Calculated properties

HfZr3C (Pm-3m, cubic) by BEEF-vdW → volume 19.7 Å³ per atom
Hf3ScP4 (P3m1, trigonal) by TM → volume 17.8 Å³ per atom